{"compound": "LaGaSe3", "space_group": "Pm-3m", "method": "PET-OMAD-S (machine-learned potential)", "min. optical phonon freq. at Γ (imag. as negative) [1/cm]": -91.41}
{"compound": "ordered ZnGa0.5In1.5O4", "space_group": "Cm", "method": "DFT-PBEsol", "mh* (harmonic average over directions) [mₑ]": 0.761}